r²SCAN run on orthorhombic Sc2Zn2In (space group Cmmm, no. 65) finished: states at the Fermi level per eV per atom of its element (Sc 3d) = 1.35, states at the Fermi level per eV per atom of its element (Zn 3d) = 0.019, states at the Fermi level per eV per atom of its element (In 5s) = 0.022, states at the Fermi level per eV per atom of its element (In 5p) = 0.32
r²SCAN run on tetragonal Ca2Rh3ZnAs4 (space group P-4m2, no. 115) finished: volume = 18.3 Å³/atom
r²SCAN+rVV10 run on orthorhombic CsNdZnTe3 (space group Cmcm, no. 63) finished: electron density of states mass = 0.90 m_e, effective density of conduction states at 300 K = 2.1e+19 per cm³, distance to the next conduction band = 0.20 eV, hole mass = 0.48 m_e, hole density of states mass = 0.82 m_e, effective density of valence states at 300 K = 1.9e+19 per cm³
r²SCAN+rVV10 shifted to the HSE06 gap run on LiTlSr2Br6 (space group R3) finished: onset of direct absorption at 1 per μm = 4.83 eV, theoretical onset above band gap = 0.04 eV, onset of direct absorption at 10 per μm = 5.24 eV, direct absorption at 589 nm = 0.00 per μm, efficiency of an ideal solar cell 0.5 μm thick by direct absorption = 0.0 %
r²SCAN run on monoclinic Ag8AuZn2 (space group C2/m, no. 12) finished: plasma frequency = 7.92 eV, rms Fermi velocity = 12.5 ×10⁵ m/s, resistivity times mean free path = 10.2 ×10⁻¹⁶ Ω m², lowest plasma frequency = 7.36 eV, highest plasma frequency = 8.29 eV, resistivity times mean free path along best axis = 9.55 ×10⁻¹⁶ Ω m²
r²SCAN run on tetragonal Ca3Ga2 (space group P4/mbm, no. 127) finished: shear modulus = 21.2 GPa, Young's modulus = 52.9 GPa, Poisson ratio = 0.25, density = 3.07 g/cm³, hydrostatic bulk modulus = 34.5 GPa, universal anisotropy index = 1.2
r²SCAN run on orthorhombic Zr2GaAl5 (space group Pbam, no. 55) finished: electrons per atom (filled shells, Zr 4d) = 3.5, band centre from the Fermi level (filled shells, Zr 4d) = -2.86 eV, electrons per atom (filled shells, Ga 4s) = 1.0, band centre from the Fermi level (filled shells, Ga 4s) = -7.29 eV, electrons per atom (filled shells, Ga 4p) = 2.2, band centre from the Fermi level (filled shells, Ga 4p) = -4.07 eV
r²SCAN+rVV10 shifted to the HSE06 gap run on CsPuCl4 (space group P21/c) finished: onset of direct absorption at 1 per μm = 3.49 eV, theoretical onset above band gap = 0.15 eV, onset of direct absorption at 10 per μm = 6.05 eV, direct absorption at 589 nm = 0.00 per μm, efficiency of an ideal solar cell 0.5 μm thick by direct absorption = 1.3 %